Calculated properties

Compound & Symmetry & System & Functional & Remark & Result \\
\hline
AgCaAsO4 & Cmcm & - & MACE-MPA-0+D3(BJ) (machine-learned potential) & without LO-TO splitting & highest zone-center phonon frequency 811 cm⁻¹ \\
BaSrCa3O5 & Cm & - & r2SCAN meta-GGA & - & volume 15.9 Å³ per atom \\
SnZn2SiAs4 & I-4 & - & GGA-PBEsol & - & lowest optical phonon at the zone centre (negative if imaginary) 64.93 cm⁻¹; mean lattice thermal conductivity at 300 K 13.36 W/(m K); lattice thermal conductivity across the c axis at 300 K 13.48 W/(m K); lattice thermal conductivity along the c axis at 300 K 13.12 W/(m K); mean lattice thermal conductivity at 300 K with a single isotope of each element 13.72 W/(m K) \\
Zn7S6Se & R3m & - & r2SCAN meta-GGA & - & formation energy -0.97 eV per atom \\
AlAuI4 & I-4 & - & r2SCAN meta-GGA & - & formation energy -0.68 eV per atom \\
Cs3H2F & Immm & under biaxial strain of +0.75% in the (001) plane & r2SCAN meta-GGA & - & lowest optical phonon at the zone centre (negative if imaginary) 39.09 cm⁻¹; mean electronic relative permittivity 2.669; long-wavelength refractive index (mean over directions) 1.634 \\
Au2Rb6IBr3 & C2 & - & DFT-LDA & - & hole mass (harmonic mean over directions) 2.124 m_e \\
Cd2BeSTe2 & I-4m2 & - & DFT-LDA & - & mean electron effective mass 0.13 electron masses \\